DFT results

- cubic TcSrO3 (Pm-3m, #221): HSE06 theoretical VBM–CBM gap 2.87 eV
- tetragonal Mn2SrBaO5 (P4/mmm, #123): HSE06 theoretical VBM–CBM gap 2.86 eV
- Y5AsTe5 (C2/m): HSE06 theoretical VBM–CBM gap 0.00 eV
- orthorhombic La2FrF7 (Cmmm, #65): HSE06 theoretical VBM–CBM gap 8.13 eV
- rhombohedral Mo12Hf3PbK10O48 (R-3, #148): HSE06 theoretical VBM–CBM gap 4.06 eV
- cubic CuYCs2Br6 (Fm-3m, #225): HSE06 theoretical VBM–CBM gap 4.14 eV
- hexagonal Ba2Li2SbP (P-6m2, #187): r2SCAN+rVV10 theoretical VBM–CBM gap 1.07 eV
- hexagonal Au5Cu (P-62m, #189): r2SCAN theoretical VBM–CBM gap 0.00 eV
- LaGa3(BO3)4 (R32): HSE06 theoretical VBM–CBM gap 6.60 eV
- cubic RhCa8 (Fm-3m, #225): r2SCAN theoretical VBM–CBM gap 0.00 eV
- triclinic C12H9BrN4O (P-1, #2): HSE06 theoretical VBM–CBM gap 3.10 eV
- triclinic C18H15NO2 (P-1, #2): HSE06 theoretical VBM–CBM gap 3.89 eV
- orthorhombic PuNa2Cl5 (Cmcm, #63): HSE06 theoretical VBM–CBM gap 3.60 eV
- tetragonal MnB2H8 (P-4n2, #118): HSE06 theoretical VBM–CBM gap 5.33 eV
- cubic SnCu2 (Fd-3m, #227): r2SCAN theoretical VBM–CBM gap 0.00 eV
- triclinic Sr3TeO6 (P-1, #2): HSE06 theoretical VBM–CBM gap 5.12 eV
- orthorhombic GaMoGe (Fdd2, #43): r2SCAN theoretical VBM–CBM gap 0.00 eV
- cubic Mn6Mg4KO15 (Im-3m, #229): r2SCAN+U theoretical VBM–CBM gap 0.00 eV
- trigonal RaLiPO4 (P31c, #159): HSE06 theoretical VBM–CBM gap 6.06 eV
- orthorhombic InAuCa4N2 (Amm2, #38): HSE06 theoretical VBM–CBM gap 0.00 eV
- monoclinic ZrAg2Se2S (C2/m, #12): HSE06 theoretical VBM–CBM gap 1.50 eV
- triclinic PtAg5Cl12 (P-1, #2): r2SCAN+rVV10 theoretical VBM–CBM gap 0.33 eV
- monoclinic TaScCa2O6 (P21/c, #14): HSE06 theoretical VBM–CBM gap 5.46 eV
- tetragonal Sr2SeF2 (I4/mmm, #139): HSE06 theoretical VBM–CBM gap 4.08 eV